Simulation summary

triclinic Al₄Zn₄Mg₅ (#2), neutral magnesium monovacancy (V_Mg) (4-fold site), pure-element reservoirs, 26-atom supercell by GGA-PBEsol => formation energy E_f 1.03 eV